- anatase-type tin dioxide (I4_1/amd): DFT-HSE06 calculated band gap 3.48 eV; vs experiment: SnO2 (P42/mnm): band gap 3.6 eV (n-type)
- cesium metagermanate (C2/m): DD-RSH-CAM with spin-orbit coupling calculated band gap 7.42 eV
- Re2PS4I2 (P-1): DFT-HSE06 calculated band gap 1.92 eV
- Ti4NbN5 (R-3m): DFT-r2SCAN calculated band gap 0.00 eV
- Pb2TiVO6 (I4mm): r2SCAN+U calculated band gap 1.84 eV
- BaSr3Zn4Sn19 (R3m): r2SCAN+rVV10 calculated band gap 0.29 eV
- K2TiZnSi2 (P-4m2): r2SCANh calculated band gap 0.90 eV
- Ti9Sn4O26 (C2/m): B3LYP calculated band gap 4.06 eV